DFT results

Q: What does r2SCAN ΔSCF on r2SCAN+rVV10 geometries give for a surface O atom (bonded to Si, and to W of the adsorbate; 0.3 Å below the adsorbate-free surface's top heavy atom) beside the adsorbed product of the step O-WCl4* + NH3 → O-WCl3(NH2)* + HCl (earlier: WCl5 binds at O-H and loses Cl as HCl) on hydroxylated α-cristobalite SiO2(101) (single silanols, 4.9 OH/nm²) (coverage 0.61 per nm²) (remark: its lab check passed, but had no case like this; the product may have lower forms)?
A: The core-level O 1s binding energy (from the vacuum level of the adsorbate-free surface, calibrated to one measured line) is 537.31 eV, the core-level O 1s binding-energy shift (relative to the substrate's own line) is -0.66 eV, the initial-state part of the O 1s shift (relative to the substrate's own line) is 0.35 eV and the final-state (screening) part of the O 1s shift (relative to the substrate's own line) is -1.01 eV.

Q: What does r2SCAN ΔSCF on r2SCAN+rVV10 geometries give for a surface O atom (bonded to 2 Hf, and to Hf of the adsorbate; 0.8 Å below the adsorbate-free surface's top heavy atom; one of 2 alike) beside the adsorbed product of the step O-HfCl3* + H2O → O-HfCl2(OH)* + HCl (earlier: HfCl4 binds at O-H and loses Cl as HCl) on hydroxylated m-HfO2(001) at a bridging OH coverage of 7.6 nm⁻² (coverage 0.95 per nm²) (remark: its lab check passed, but had no case like this; the product may have lower forms)?
A: The core-level O 1s binding energy (from the vacuum level of the adsorbate-free surface, calibrated to one measured line) is 535.11 eV, the core-level O 1s binding-energy shift (relative to the substrate's own line) is -0.19 eV, the initial-state part of the O 1s shift (relative to the substrate's own line) is -0.31 eV and the final-state (screening) part of the O 1s shift (relative to the substrate's own line) is 0.12 eV.